DFT results

[DD-RSH-CAM] zirconium silicate (ZrSiO4) (space group I4_1/amd), point defect Cl_i (remark: a lower state may be missing; a charge may not be stable; a further charge may be stable; the carriers may be the host's own; this method missed its lab check): minimum stable charge q_min = -3 e